{"formula": "Ta2VC3", "sg": "I4/mmm", "xc": "PET-OMat-S (machine-learned potential)", "stiffness matrix element C44 [GPa]": 154.2, "polycrystalline Poisson's ratio ν (Hill average)": 0.245}
{"formula": "BaCaAl2Ga6", "sg": "C222", "xc": "PBE", "average bond length from Ga to its 4 closest atoms [Å]": 2.660}